Computed values

formula & space group & lab value & method & remark & result \\
\hline
orthorhombic BaCaZnSe3 & #63 & - & DFT-LDA & - & ΔHf -1.7 eV atom⁻¹ \\
rhombohedral Pt2AgB & #160 & - & r2SCAN+SOC & - & electronic density of states near the Fermi level (within about 0.2 eV) 0.234 states/eV per atom; Fermi velocity averaged over the Fermi surface 6.868 10⁵ m/s \\
tetragonal TmBi2O4I & #123 & - & HSEsol & doubtful & calculated electronic band gap 2.2 eV \\
rhombohedral arsenic(III) telluride & - & As2Te3 (monoclinic, C2/m): band gap 1.0 eV (0 K) & HISS & - & calculated smallest direct gap 0.613 eV \\